Computed values

## trigonal Hf₂Zr₂C₃Cl₂ in P3̄m1
r2SCAN+D4 results
shear modulus: 43 GPa
Young's modulus: 107 GPa